First-principles data

Calculations on the F-H complex (off-center substitutional F at the Mo site, interstitial H) in Mo (Im3̄m) (108-site cell, pair separation 2.37 Å, no common host neighbours, F with 5 and H with 3 Mo neighbours) with RPBE on rescaled r2SCAN geometries (remark: not checked against measurements; may include binding to the vacancy beside F; the interaction reaches far, so further shells and periodic images may matter) yield a pair binding energy (positive when binding is favorable) of 0.904 eV.
Calculations on the Mn-S pair (Mn on Cu's site and S on Cu's site) in Cu (Fm-3m) (108-site supercell, 2.50 Å apart, on lattice sites 2.53 Å apart, sharing 4 host neighbours) with DFT-r2SCAN (remark: this method missed its lab check on indium's pairs in Cu and Ag) yield a pair binding energy (positive when binding is favorable) of 0.107 eV.